Simulation summary

formula; space group; system; functional; remark; result; lab value
tetragonal Li3Cr2Zn3; P4mm, No. 99; (001) in-plane biaxial strain of +1.5%; DFT-PBEsol; -; "DOS near E_F (about ±0.2 eV) 0.515 states/eV per atom; spin polarization near E_F -12.35 %; maximum local spin moment 3.409 Bohr magnetons"; -
hexagonal ordered InGa0.5Al0.5S3; P-6m2, No. 187; at 4 GPa; PBE0@PBE; -; theoretical bandgap 2.31 eV; -
rhombohedral ZrSiC2; R3m, No. 160; -; DFT-PBEsol; -; "ρ 4.528 g/cm3; ⟨d_NN⟩ 1.970 Å; cell length a 3.285 Å; lattice constant c 16.87 Å; mean distance d_avg of the 4 nearest atoms from the Zr site 2.143 Å"; -
wurtzite gallium(III) phosphide; P63mc, No. 186; -; DFT-PBEsol; -; harmonic mean of the directional hole effective masses 0.244 m_e; GaP (zincblende, F-43m): hole mass 0.5 m_e (300 K)
rhombohedral Cs4ZnPAs; R3m, No. 160; -; DFT-PBEsol; -; volume 42.4 Å^3/atom; -
tetragonal Ba2TiTaO6; P4/mmm, No. 123; -; MACE-MPA-0 (machine-learned potential); -; "Hill shear modulus 86.64 GPa; Young's modulus (Voigt–Reuss–Hill average) 216.8 GPa; elastic stiffness c11 292.2 GPa; elastic stiffness c12 99.24 GPa; elastic stiffness c13 87.53 GPa; elastic stiffness c33 199.8 GPa"; -
cubic perovskite cesium lead tribromide; -; under uniaxial strain of -0.8% in the [111] direction; DFT-PBEsol; -; "strain energy 0.127 meV/atom; uniaxial stress (tension positive) -0.089 GPa"; -
orthorhombic Sr2BiTaO6; Pmm2, No. 25; -; DFT-r2SCAN; -; lowest q = 0 optical phonon frequency ν_opt (minus sign if imaginary) -93.05 cm^-1; -
hexagonal HfWN2; P-6m2, No. 187; -; DFT-PBEsol; -; K_0 315 GPa; -
hexagonal In2VCS; P-6m2, No. 187; -; BLYP; -; "isotropic aggregate V_S 1.998 km s⁻¹; Debye temperature from elastic constants 241.1 K"; -
orthorhombic LaSi6; Cmcm, No. 63; -; DFT (LDA); -; formation energy -0.20 eV atom⁻¹; -
rhombohedral caesium germanium iodide; -; (11-20) in-plane biaxial strain of -0.5%; MACE-MPA-0 (machine-learned potential); -; "strain energy 0.149 meV/atom; mean biaxial stress (tension positive) -0.103 GPa"; -
monoclinic CoAg2Cu; P2/m, No. 10; -; MACE-MPA-0 (machine-learned potential); -; "Hill shear modulus 42.39 GPa; Young's modulus (Voigt–Reuss–Hill average) 113.3 GPa; Poisson's ratio ν_H in the Hill approximation 0.337; v_L (polycrystal) 4.286 km s⁻¹; isotropic aggregate V_S 2.126 km s⁻¹; Debye temperature from elastic constants 288.3 K"; -
Nb2W2SSe7; P3m1; at 8 GPa; r2SCAN+D3(BJ); -; DOS near E_F (about ±0.4 eV) 0.359 states/eV per atom; -
Zr3Mo3Si2; R32; -1% biaxial strain in the (0001) plane; PET-OMAD-S (machine-learned potential); -; volume 16.4 Å^3/atom; -
rhombohedral Ti3Ta2Nb2N7; R3m, No. 160; -; PET-OMAD-S (machine-learned potential); -; formation energy -1.50 eV atom⁻¹; -
cubic MoAg6; Fm-3m, No. 225; -; EAM (force field); -; volume 19.0 Å^3/atom; -
BiSbGa2Te6; -; two-dimensional crystal, in-plane strain: +6%, biaxial; WC; doubtful; ionization potential 5.31 eV; -
orthorhombic NbW2Mo; Imm2, No. 44; -; DFT-PBE; -; DOS near E_F (about ±0.2 eV) 0.425 states/eV per atom; -
rhombohedral HfZr4C2N3; R3m, No. 160; at 8 GPa; DFT-PBEsol; -; volume 11.8 Å^3/atom; -
orthorhombic Fe2Co3Ni3; Pmmm, No. 47; under uniaxial strain of +2.4% in the [100] direction; PET-OMat-S (machine-learned potential); -; volume 11.1 Å^3/atom; -
monoclinic ordered Hf0.5Ti0.5GeO4; C2/m, No. 12; (010) in-plane biaxial strain of +1%; DFT-r2SCAN; -; volume 10.5 Å^3/atom; -
tetragonal ordered AlP0.75As0.25; P-4m2, No. 115; -; DFT-PBE; -; static k value 10.7; -
hexagonal ordered W0.5Mo0.5Co3; P-6m2, No. 187; (0001) in-plane biaxial strain of +1%, no out-of-plane cell relaxation; DFT-PBEsol; -; net magnetization 0.20 μB/atom; -